Calculated properties

crystal, case, theory, remark, aluminum-27 nuclear quadrupole coupling eQV_zz/h [MHz], net spin within the atom's Voronoi cell [electrons]
alpha-Al2O3, "Ga atom occupying an Al lattice site, charge -1, spin 1/2, about C3 symmetry, nucleus: Al with 6 O at 1.81 to 1.99 Å, 3.67 Å from the atom with the most spin, mean of 3 alike", r2SCAN on HSE06 geometries, this charge is never the stable one, -3.76, 0.002
wurtzite AlN, "vacancy–O complex (V_Al–O_N), charge +1, spin 3/2, about Cs symmetry, nucleus: Al with 4 N at 1.87 to 1.89 Å, 1.89 Å from the atom with the most spin", r2SCAN on HSE06 geometries, a state with opposed spins is lower; the ground state is unsure, 3.79, -0.002
β-Si3N4, "C–Al complex (C_Si–Al_Si), charge 0, spin 1/2, about C1 symmetry, nucleus: Al with 4 N at 1.81 to 1.93 Å, part of the defect, 3.33 Å from the atom with the most spin", r2SCAN on HSE06 geometries, -, 5.40, -0.001
baddeleyite-type HfO2, "vacancy–Al complex (V_O–Al_Hf), charge 0, spin 1/2, on the O site with 3 Hf at a mean 2.08 Å, about C1 symmetry, nucleus: Al with 5 O at 1.84 to 2.05 Å, part of the defect, 4.31 Å from the atom with the most spin", PBEsol on HSE06 geometries, -, 8.39, 0.071